Calculated properties

adsorbed cyclic CH(SiI3)CHCHCHCH on the Si-terminated RhSi(011) surface (MnP structure type, lattice parameters b < a < c) by optB88-vdW//rev-vdW-DF2 (remark: the same calculation in rev-vdW-DF2 missed its lab check on binding energies) -> harmonic Gibbs free energy of adsorption at 10 Pa and 200 °C -0.37 eV, harmonic Gibbs free energy of adsorption at 10 Pa and 300 °C -0.05 eV, harmonic Gibbs free energy of adsorption at 10 Pa and 400 °C 0.28 eV
Br* on Al/Sc-terminated Al3Sc(111) by optB88-vdW//rev-vdW-DF2 (remark: the same calculation in rev-vdW-DF2 missed its lab check on binding energies) -> harmonic Gibbs free energy of adsorption at 10 Pa and 200 °C -2.58 eV, harmonic Gibbs free energy of adsorption at 10 Pa and 300 °C -2.38 eV, harmonic Gibbs free energy of adsorption at 10 Pa and 400 °C -2.18 eV
SiH3CH3 adsorbed on Si-terminated t-MoSi2(112) by r2SCAN+rVV10//rev-vdW-DF2 (remark: the same calculation in rev-vdW-DF2 missed its lab check on binding energies) -> harmonic Gibbs free energy of adsorption at 10 Pa and 200 °C 0.72 eV, harmonic Gibbs free energy of adsorption at 10 Pa and 300 °C 0.93 eV, harmonic Gibbs free energy of adsorption at 10 Pa and 400 °C 1.13 eV
AlCl2I on Al/Ir-terminated IrAl(110) by optB88-vdW//rev-vdW-DF2 (remark: the same calculation in rev-vdW-DF2 missed its lab check on binding energies) -> harmonic Gibbs free energy of adsorption at 10 Pa and 200 °C -1.32 eV, harmonic Gibbs free energy of adsorption at 10 Pa and 300 °C -1.05 eV, harmonic Gibbs free energy of adsorption at 10 Pa and 400 °C -0.79 eV
Al(Me-amd)(CH3)2 adsorbed on Co(0001), Me-amd: N,N'-dimethylacetamidinate by rev-vdW-DF2 (remark: this method missed its lab check on binding energies) -> harmonic Gibbs free energy of adsorption at 10 Pa and 200 °C 0.00 eV, harmonic Gibbs free energy of adsorption at 10 Pa and 300 °C 0.34 eV, harmonic Gibbs free energy of adsorption at 10 Pa and 400 °C 0.68 eV
CH3F adsorbate on Pt(111) by optB88-vdW//rev-vdW-DF2 (remark: the same calculation in rev-vdW-DF2 missed its lab check on binding energies) -> harmonic Gibbs free energy of adsorption at 10 Pa and 200 °C 0.70 eV, harmonic Gibbs free energy of adsorption at 10 Pa and 300 °C 0.89 eV, harmonic Gibbs free energy of adsorption at 10 Pa and 400 °C 1.08 eV
SiF2 adsorbed on Ru(0001) by rev-vdW-DF2 (remark: this method missed its lab check on binding energies) -> harmonic Gibbs free energy of adsorption at 10 Pa and 200 °C -1.49 eV, harmonic Gibbs free energy of adsorption at 10 Pa and 300 °C -1.24 eV, harmonic Gibbs free energy of adsorption at 10 Pa and 400 °C -0.99 eV
I2 adsorbed on Si-terminated t-WSi2(112) by rev-vdW-DF2 (remark: this method missed its lab check on binding energies; some starts fell apart, so it may be short-lived) -> harmonic Gibbs free energy of adsorption at 10 Pa and 200 °C -0.09 eV, harmonic Gibbs free energy of adsorption at 10 Pa and 300 °C 0.14 eV, harmonic Gibbs free energy of adsorption at 10 Pa and 400 °C 0.37 eV
cyclo-CH(CH2CH3)CH2CH2CH2CH2CH2 adsorption structure on Mo(321) by rev-vdW-DF2 (remark: this method missed its lab check on binding energies) -> harmonic Gibbs free energy of adsorption at 10 Pa and 200 °C 0.32 eV, harmonic Gibbs free energy of adsorption at 10 Pa and 300 °C 0.59 eV, harmonic Gibbs free energy of adsorption at 10 Pa and 400 °C 0.85 eV
TiCl3 on N/Ti-terminated TiN(100) by RPBE//rev-vdW-DF2 (remark: the same calculation in rev-vdW-DF2 missed its lab check on binding energies) -> harmonic Gibbs free energy of adsorption at 10 Pa and 200 °C -0.40 eV, harmonic Gibbs free energy of adsorption at 10 Pa and 300 °C -0.12 eV, harmonic Gibbs free energy of adsorption at 10 Pa and 400 °C 0.16 eV
cyclo-CH2CH2CH2CH2CH2 adsorption structure on CoAl(110) with Al/Co surface termination by rev-vdW-DF2 (remark: this method missed its lab check on binding energies) -> harmonic Gibbs free energy of adsorption at 10 Pa and 200 °C 0.64 eV, harmonic Gibbs free energy of adsorption at 10 Pa and 300 °C 0.89 eV, harmonic Gibbs free energy of adsorption at 10 Pa and 400 °C 1.13 eV
CF3CHO adsorbed on Ir(211) by r2SCAN+rVV10//rev-vdW-DF2 (remark: the same calculation in rev-vdW-DF2 missed its lab check on binding energies) -> harmonic Gibbs free energy of adsorption at 10 Pa and 200 °C -0.84 eV, harmonic Gibbs free energy of adsorption at 10 Pa and 300 °C -0.56 eV, harmonic Gibbs free energy of adsorption at 10 Pa and 400 °C -0.28 eV
CF3CHCHC(CF3)O(ads) on Al-terminated CuAl2(001), θ phase by r2SCAN+rVV10//rev-vdW-DF2 (remark: the same calculation in rev-vdW-DF2 missed its lab check on binding energies) -> harmonic Gibbs free energy of adsorption at 10 Pa and 200 °C -1.96 eV, harmonic Gibbs free energy of adsorption at 10 Pa and 300 °C -1.64 eV, harmonic Gibbs free energy of adsorption at 10 Pa and 400 °C -1.32 eV
Rh(hfac)(CO)2 adsorbed on Rh(111), hfac: hexafluoroacetylacetonate by r2SCAN+rVV10//rev-vdW-DF2 (remark: the same calculation in rev-vdW-DF2 missed its lab check on binding energies; the slab's lower magnetic state isn't used) -> harmonic Gibbs free energy of adsorption at 10 Pa and 200 °C -2.77 eV, harmonic Gibbs free energy of adsorption at 10 Pa and 300 °C -2.45 eV, harmonic Gibbs free energy of adsorption at 10 Pa and 400 °C -2.13 eV
SiBr3Cl on the Si-terminated (021) facet of TiSi2 in the C49 structure (axis convention a < c < b) by rev-vdW-DF2 (remark: this method missed its lab check on binding energies) -> harmonic Gibbs free energy of adsorption at 10 Pa and 200 °C 0.87 eV, harmonic Gibbs free energy of adsorption at 10 Pa and 300 °C 1.13 eV, harmonic Gibbs free energy of adsorption at 10 Pa and 400 °C 1.39 eV
Cu(P(CH3)3)(acac) adsorbed on Cu(111), acac: acetylacetonate by optB88-vdW//rev-vdW-DF2 (remark: the same calculation in rev-vdW-DF2 missed its lab check on binding energies) -> harmonic Gibbs free energy of adsorption at 10 Pa and 200 °C -0.61 eV, harmonic Gibbs free energy of adsorption at 10 Pa and 300 °C -0.32 eV, harmonic Gibbs free energy of adsorption at 10 Pa and 400 °C -0.04 eV
cyclo[CH2CH2CH2CH2CH2] adsorbed on Si-terminated Mo3Si(110) by rev-vdW-DF2 (remark: this method missed its lab check on binding energies) -> harmonic Gibbs free energy of adsorption at 10 Pa and 200 °C 0.68 eV, harmonic Gibbs free energy of adsorption at 10 Pa and 300 °C 0.91 eV, harmonic Gibbs free energy of adsorption at 10 Pa and 400 °C 1.15 eV
C2H4 adsorbed on the Si-terminated CoSi2(111) surface by optB88-vdW//rev-vdW-DF2 (remark: the same calculation in rev-vdW-DF2 missed its lab check on binding energies) -> harmonic Gibbs free energy of adsorption at 10 Pa and 200 °C 0.63 eV, harmonic Gibbs free energy of adsorption at 10 Pa and 300 °C 0.88 eV, harmonic Gibbs free energy of adsorption at 10 Pa and 400 °C 1.13 eV
AlH3(N(CH3)3) adsorbed on Al-terminated Al3Ti(110) by r2SCAN+rVV10//rev-vdW-DF2 (remark: the same calculation in rev-vdW-DF2 missed its lab check on binding energies) -> harmonic Gibbs free energy of adsorption at 10 Pa and 200 °C -0.33 eV, harmonic Gibbs free energy of adsorption at 10 Pa and 300 °C -0.05 eV, harmonic Gibbs free energy of adsorption at 10 Pa and 400 °C 0.22 eV
SiH2F2(ads) on PtSi(011) (b < a < c setting) with outermost Si layer by optB88-vdW//rev-vdW-DF2 (remark: the same calculation in rev-vdW-DF2 missed its lab check on binding energies) -> harmonic Gibbs free energy of adsorption at 10 Pa and 200 °C 0.78 eV, harmonic Gibbs free energy of adsorption at 10 Pa and 300 °C 0.99 eV, harmonic Gibbs free energy of adsorption at 10 Pa and 400 °C 1.20 eV
SiO adsorbed on Al/Ni-terminated NiAl(110) by r2SCAN+rVV10//rev-vdW-DF2 (remark: the same calculation in rev-vdW-DF2 missed its lab check on binding energies) -> harmonic Gibbs free energy of adsorption at 10 Pa and 200 °C -1.42 eV, harmonic Gibbs free energy of adsorption at 10 Pa and 300 °C -1.17 eV, harmonic Gibbs free energy of adsorption at 10 Pa and 400 °C -0.93 eV
adsorbed Al(N(CH3)2)I2 on γ-TiAl(110) with Al termination by rev-vdW-DF2 (remark: this method missed its lab check on binding energies; some starts fell apart, so it may be short-lived) -> harmonic Gibbs free energy of adsorption at 10 Pa and 200 °C -1.12 eV, harmonic Gibbs free energy of adsorption at 10 Pa and 300 °C -0.82 eV, harmonic Gibbs free energy of adsorption at 10 Pa and 400 °C -0.53 eV
CH2NH on Ni/Si-terminated NiSi(111) by optB88-vdW//rev-vdW-DF2 (remark: the same calculation in rev-vdW-DF2 missed its lab check on binding energies) -> harmonic Gibbs free energy of adsorption at 10 Pa and 200 °C -1.00 eV, harmonic Gibbs free energy of adsorption at 10 Pa and 300 °C -0.72 eV, harmonic Gibbs free energy of adsorption at 10 Pa and 400 °C -0.44 eV
NO adsorbed at the Ru/Si-terminated (110) face of CsCl-type RuSi by optB88-vdW//rev-vdW-DF2 (remark: the same calculation in rev-vdW-DF2 missed its lab check on binding energies) -> harmonic Gibbs free energy of adsorption at 10 Pa and 200 °C -0.77 eV, harmonic Gibbs free energy of adsorption at 10 Pa and 300 °C -0.53 eV, harmonic Gibbs free energy of adsorption at 10 Pa and 400 °C -0.30 eV
SiCl2F2 adsorbed on Si-terminated TaSi2(10-12) by optB88-vdW//rev-vdW-DF2 (remark: the same calculation in rev-vdW-DF2 missed its lab check on binding energies) -> harmonic Gibbs free energy of adsorption at 10 Pa and 200 °C 0.78 eV, harmonic Gibbs free energy of adsorption at 10 Pa and 300 °C 1.01 eV, harmonic Gibbs free energy of adsorption at 10 Pa and 400 °C 1.24 eV
Ni(tmeda)Cl2 adsorbed on Si-terminated NiSi2(111), tmeda: tetramethylethylenediamine by optB88-vdW//rev-vdW-DF2 (remark: the same calculation in rev-vdW-DF2 missed its lab check on binding energies; some starts fell apart, so it may be short-lived) -> harmonic Gibbs free energy of adsorption at 10 Pa and 200 °C -0.46 eV, harmonic Gibbs free energy of adsorption at 10 Pa and 300 °C -0.20 eV, harmonic Gibbs free energy of adsorption at 10 Pa and 400 °C 0.05 eV
SiHBr3 adsorbed on Si-terminated NbSi2(10-12) by rev-vdW-DF2 (remark: this method missed its lab check on binding energies; some starts fell apart, so it may be short-lived) -> harmonic Gibbs free energy of adsorption at 10 Pa and 200 °C 0.79 eV, harmonic Gibbs free energy of adsorption at 10 Pa and 300 °C 1.05 eV, harmonic Gibbs free energy of adsorption at 10 Pa and 400 °C 1.29 eV
HMe-amd adsorbed on Si-terminated IrSi(011) (axes b < a < c), HMe-amd: N,N'-dimethylacetamidine by optB88-vdW//rev-vdW-DF2 (remark: the same calculation in rev-vdW-DF2 missed its lab check on binding energies) -> harmonic Gibbs free energy of adsorption at 10 Pa and 200 °C -0.82 eV, harmonic Gibbs free energy of adsorption at 10 Pa and 300 °C -0.55 eV, harmonic Gibbs free energy of adsorption at 10 Pa and 400 °C -0.27 eV
Co(acac)2 adsorbed on Co/Si-terminated CoSi(100), acac: acetylacetonate by rev-vdW-DF2 (remark: this method missed its lab check on binding energies) -> harmonic Gibbs free energy of adsorption at 10 Pa and 200 °C -1.36 eV, harmonic Gibbs free energy of adsorption at 10 Pa and 300 °C -1.04 eV, harmonic Gibbs free energy of adsorption at 10 Pa and 400 °C -0.73 eV
CH3OH adsorbed on the Al-terminated Al3Ta(110) surface by rev-vdW-DF2 (remark: this method missed its lab check on binding energies) -> harmonic Gibbs free energy of adsorption at 10 Pa and 200 °C 0.44 eV, harmonic Gibbs free energy of adsorption at 10 Pa and 300 °C 0.68 eV, harmonic Gibbs free energy of adsorption at 10 Pa and 400 °C 0.91 eV